formula  symmetry  theory  volume [Å³ per atom]
LaScMn2O6  P-3m1  PBEsol  12.4